* V2Se3Te in #31: LDA net magnetic moment 0.3 μB/atom
* Ni in Fm-3m: LDA net magnetic moment 0.6 μB/atom; vs measured: saturation moment per atom 0.6 μB (bulk)
* MnCdO2 in #47: revPBE net magnetic moment 0.0 μB/atom
* SbVCl4I4 in #47, +4.5% shear deformation between [100] and [001]: PBE+D3(BJ) net magnetic moment 0.1 μB/atom
* Bi2Cr2BaO in #123: revPBE net magnetic moment 1.0 μB/atom
* NiCsSO4 in #62: PBE+U net magnetic moment 0.1 μB/atom
* Co7Si4 in #187: PW91 net magnetic moment 0.2 μB/atom
* Mn3CaLi2O8 in #166: PBE+U net magnetic moment 0.6 μB/atom
* Re2Zn2O7 in #227: PBEsol net magnetic moment 0.1 μB/atom
* lithium nickelate in #12, +3% equibiaxial strain in (100): PBEsol net magnetic moment 0.2 μB/atom
* Ru2Si in #194: r2SCAN net magnetic moment 0.4 μB/atom
* CoFeMn2 in #123, ε_[001] = -2%, uniaxial: PBEsol net magnetic moment 1.7 μB/atom
* Ni2PtFe3 in #123, at the lattice parameters of Fe3PtPd2: LDA (VWN) net magnetic moment 1.7 μB/atom
* VLiSeO4 in #62: PBE+U net magnetic moment 0.0 μB/atom
* IrCo2 in #139, under 10 GPa: PBEsol net magnetic moment 0.0 μB/atom
* hcp cobalt in #194, +1.2% equibiaxial strain in (0001): PBEsol net magnetic moment 1.6 μB/atom; vs measured: unstrained Co (hcp, P63/mmc): saturation moment per atom 1.715 μB (0 K)